Compound  Symmetry  System  Theory  Remark  Result
tetragonal Cs2RuF2Br4  I4/mmm  -  HSE  -  ΔE_f -1.66 eV atom⁻¹
hexagonal intermetallic V2W (10-10) surface  P63/mmc  film thickness 4.2 Å  PBEsol+DMFT  -  maximum long-time d-shell magnetic moment in the paramagnetic phase 0.513 μB; max. instantaneous d moment 2.035 μB; mass enhancement factor 1.343
triclinic Cd2BiSbAs2O10  P1  -  r²SCAN  -  ΔE_f -1.47 eV atom⁻¹
trigonal intermetallic AuAg4In  P3m1  -  DFT-LDA  -  N(E) within ~0.2 eV of E_F 0.269 states/eV per atom
tetragonal calcium magnesium palladium antimonide (Ca2MgPd4Sb3)  P-4m2  strontium on the calcium site, 1 in every 8 substituted  SG4  doubtful: it includes the strain energy of another functional's geometry  energy of substitution -0.15 eV
orthorhombic intermetallic Ti2TaMoCo8  Pmm2  scandium on the titanium site (next to 12 Co, 2 Ta and 2 Ti), 1 in every 4 substituted  GGA-PBEsol  -  unit-cell parameter a 4.658 angstrom; b 4.669 angstrom; c 6.603 angstrom; mean distance between the dopant and its 16 nearest neighbours 2.807 angstrom; relative change in mean atomic volume 1.133 %
CrPdP  P-62m  (10-10) surface, 10.9 Å film  HSE  doubtful: it includes the strain energy of another functional's geometry  specific surface energy 1.28 J/m2
Pt2ZnSi2  C2/m  -  r²SCAN  doubtful: it includes the strain energy of another functional's geometry  ΔE_f -0.54 eV atom⁻¹